formula  case  method  remark  (+2/+1) charge transition level above the VBM of 4H-SiC [eV]  (+1/0) charge transition level above the VBM of 4H-SiC [eV]
O_C defect near the polar-face SiO2/4H-SiC interface  0.1 Å into the amorphous SiO2 from interface 2, the C face, (000-1), of 4H-SiC against SiO2, at a site bonded to 4 Si  TASK  one site in one model; the same calculation in HSE06 missed its lab check  1.57  1.67